DFT results

MgLaPt2Al2 in P-3m1
functional: r²SCAN
phonon-induced electrical resistivity parallel to the basal plane at 300 K: 21.82 μΩ-cm
phonon-limited resistivity along the c axis at 300 K: 105.7 μΩ-cm
electron-phonon mass enhancement parameter λ: 0.609
electronic mean free path at T = 300 K: 5.553 nm

Sr4PbTe3Se2 in Cm
functional: SevenNet-l3i5 (machine-learned potential)
bulk modulus: 32 GPa